Crystal; System; Theory; Remark; Result
H_Ru in Ru(10-11) (site depth 4.4 Å); side-of-vacancy site for H, vacancy formation energy included; BEEF-vdW on rescaled rev-vdW-DF2 geometries; the same calculation in rev-vdW-DF2 missed its lab check on pure metals; substitution energy of H for Ru, H from gaseous ½ H2, Ru returned to solid Ru 2.67 eV
Nb substituting for one Mo atom 0.7 Å beneath the stepped Mo(321) surface; -; rev-vdW-DF2; this method missed its lab check on pure metals; "substitutional formation energy E_form (Nb supplied by solid niobium, Mo removed to solid molybdenum) -0.49 eV; segregation energy relative to the equivalent site 4.0 Å below the surface (negative if this site is favored) -0.13 eV"
one rhodium atom incorporated substitutionally on the tantalum sublattice 0.9 Å beneath the epsilon-TaN(10-11) surface terminated by nitrogen; -; BEEF-vdW on rescaled rev-vdW-DF2 geometries; "the same calculation in rev-vdW-DF2 missed its lab check on pure metals; a host atom moved far off its site"; "substitutional formation energy E_form (Rh supplied by solid rhodium, Ta removed to solid tantalum) 1.69 eV; segregation energy relative to the equivalent site 3.3 Å below the surface (negative if this site is favored) -1.31 eV"
Bi on Ti's site in amorphous Ti38B25N37; mean over sites; RPBE on r2SCAN geometries; "not checked against measurements; a learned potential made the glass"; substitutional defect formation energy (bulk Bi and bulk Ti reservoirs) 5.47 eV